First-principles data

Calculations on a neutral As-site vacancy in Cu3K2RbAs2 in R-3m (calculated in a cell of 32 atoms) with GGA-PBEsol (remark: doubtful: the moment doesn't fit the electron count, so bands are partly filled on this k-mesh) yield a net spin moment of the cell of 0.778 μB and a largest spin moment on one atom of 0.028 μB.

With r²SCAN, we obtain for Pt substituting for Ni (site 1 of 3) in Ni5Mg3O8 in R-3m (1/10 substitution) (remark: not the ground state) a net spin moment of the cell of 18 μB and a largest spin moment on one atom of 1.692 μB.

Calculations on Te substituting for Cl (next to 6 Cs) in Ag2Cs3Cl3Br2 in Fmmm (1/9 substitution) with GGA-PBEsol (remark: doubtful) yield a net spin moment of the cell of 0.113 μB and a largest spin moment on one atom of 0.131 μB.

With r2SCAN+rVV10, we obtain for Cu substituting for Pt (next to 4 Mn and 8 Pt) in Pt6MnY in P4/mmm (1/24 substitution) (remark: doubtful) a net spin moment of the cell of 18.62 μB.

With GGA-PBEsol, we obtain for a neutral N interstitial in Mo2N3 in Cm (30-atom cell) a net spin moment of the cell of 0.934 μB and a largest spin moment on one atom of 0.190 μB.

Calculations on Bi substituting for Ca in a sheet of MgCaSbI (1/8 substitution) with r²SCAN (remark: doubtful: the moment doesn't fit the electron count, so bands are partly filled on this k-mesh) yield a net spin moment of the cell of 0.556 μB and a largest spin moment on one atom of 0.221 μB.

With HSE12, we obtain for Zr substituting for U in UWB4 in Cmmm (1 in 4) (remark: doubtful) a net spin moment of the cell of 5.396 μB.

Calculations on neutral antisite Tl on the Sn sublattice in thallium tin trichloride in R-3 (calculated in a cell of 30 atoms) with LDA (remark: doubtful: the moment doesn't fit the electron count, so bands are partly filled on this k-mesh) yield a net spin moment of the cell of 0.778 μB and a largest spin moment on one atom of 0.276 μB.

Calculations on Ba substituting for Gd (site 2 of 3) in Gd3SbO3 in C2/m (8.33% Ba doping) with GGA-PBEsol (remark: not the ground state; doubtful: the k-mesh, or the interpolation on it, may be too coarse) yield a net spin moment of the cell of 77 μB.

Calculations on neutral antisite Li on the In sublattice in beta-NaFeO2-type lithium thioindate (calculated in a cell of 32 atoms) with r2SCAN+rVV10 yield a net spin moment of the cell of 2 μB and a largest spin moment on one atom of 0.391 μB.

Calculations on Cd substituting for Y in yttrium orthoaluminate in Pnma (1/8 substitution) with r²SCAN yield a net spin moment of the cell of 1 μB and a largest spin moment on one atom of 0.140 μB.

Calculations on Mn substituting for Cu in W2CuYO8 in P2/c (1/4 substitution) with GGA-PBEsol yield a net spin moment of the cell of 4 μB and a largest spin moment on one atom of 4.007 μB.

With LDA, we obtain for a neutral native Cs interstitial in Cs3GeF7 in P4/mbm (calculated in a cell of 44 atoms) a net spin moment of the cell of 1 μB and a largest spin moment on one atom of 0.701 μB.

Calculations on neutral antisite Mg on the Si sublattice in a sheet of SnMgSi2O6 (calculated in a cell of 30 atoms) with SCAN+rVV10 yield a net spin moment of the cell of 2 μB and a largest spin moment on one atom of 0.184 μB.

With r²SCAN, we obtain for In3TiGa5Sb9 in P1 (close pair) a net spin moment of the cell of 2 μB, a largest spin moment on one atom of 0.985 μB and an interaction energy of the pair (negative for attraction) of 0.001 eV.

With r²SCAN, we obtain for Sb substituting for Ge in MgCaGe in P4/nmm (1/8 substitution) (remark: doubtful: the moment doesn't fit the electron count, so bands are partly filled on this k-mesh) a net spin moment of the cell of 0.796 μB and a largest spin moment on one atom of 0.039 μB.

Calculations on a neutral Br-site vacancy (site 1 of 3) in Mn2Rb3Br7 in I4/mmm (calculated in a cell of 24 atoms) with mTASK (remark: not the ground state; doubtful) yield a net spin moment of the cell of 21 μB.

Calculations on Bi substituting for Ge (site 1 of 2) in YGe2NbO8 in I-4m2 (1/6 substitution) with GGA-PBEsol (remark: doubtful) yield a net spin moment of the cell of 0.108 μB and a largest spin moment on one atom of 0.016 μB.

Calculations on F substituting for O (6-fold site) in Sn2Ni2BaO7 in I4/mmm (1/14 substitution) with r²SCAN (remark: not the ground state; doubtful: the moment doesn't fit the electron count, so bands are partly filled on this k-mesh) yield a net spin moment of the cell of 7.588 μB and a largest spin moment on one atom of 1.619 μB.

Calculations on Al substituting for vanadium in VNbO5 in Pnma (1/4 substitution) with r²SCAN (remark: doubtful) yield a net spin moment of the cell of 2 μB.

With LDA, we obtain for neutral antisite Cd on the Ni sublattice in CdNiF6 in R-3 (calculated in a cell of 32 atoms) (remark: doubtful: the cell isn't fully relaxed) a net spin moment of the cell of 1.956 μB and a largest spin moment on one atom of 0.261 μB.

Calculations on a neutral In-site vacancy (site 6 of 6) in In2NAs in P1 (calculated in a cell of 24 atoms) with GGA-PBEsol (remark: doubtful: the moment doesn't fit the electron count, so bands are partly filled on this k-mesh) yield a net spin moment of the cell of 1.798 μB and a largest spin moment on one atom of 0.423 μB.

Calculations on Si substituting for P in MgNa3HP2O8 in P-1 (1/6 substitution) with BEEF-vdW yield a net spin moment of the cell of 1 μB and a largest spin moment on one atom of 0.452 μB.

Calculations on Mg substituting for Si in alpha-quartz SiO2 in P3221 (1 in 9) with GGA-PBEsol yield a net spin moment of the cell of 2 μB and a largest spin moment on one atom of 0.357 μB.

Calculations on a neutral N-site vacancy (next to 3 Al and 1 In) in Al4InN5 in Imm2 (calculated in a cell of 50 atoms) with GGA-PBEsol yield a net spin moment of the cell of 1 μB and a largest spin moment on one atom of 0.064 μB.

With r2SCAN+rVV10, we obtain for a neutral native As interstitial in AlGaAs2 in Pm (calculated in a cell of 48 atoms) a net spin moment of the cell of 1 μB and a largest spin moment on one atom of 0.180 μB.

With WC, we obtain for Ag substituting for Pd in PdK2F3Cl in Amm2 (1/4 substitution) a net spin moment of the cell of 1 μB and a largest spin moment on one atom of 0.441 μB.

Calculations on Hg substituting for In (site 1 of 2) in magnesium indium selenide in I-4 (1/10 substitution) with GGA-PBEsol (remark: doubtful) yield a net spin moment of the cell of 0.482 μB and a largest spin moment on one atom of 0.049 μB.

With WC, we obtain for Ga substituting for Ti in TiAg2BaF8 in P2/m (1/4 substitution) a net spin moment of the cell of 1 μB and a largest spin moment on one atom of 0.111 μB.

Calculations on a substitutional Ni dopant in hexagonal-diamond germanium (1/48 substitution) with r²SCAN (remark: doubtful) yield a net spin moment of the cell of 0.250 μB and a largest spin moment on one atom of 0.120 μB.

Calculations on Nb substituting for Zn in zinc telluride (1/16 substitution) with GGA-PBEsol yield a net spin moment of the cell of 2.926 μB and a largest spin moment on one atom of 1.738 μB.

With r2SCAN-L, we obtain for In substituting for W in wolframite-type magnesium tungstate (1/4 substitution) a net spin moment of the cell of 3 μB and a largest spin moment on one atom of 0.669 μB.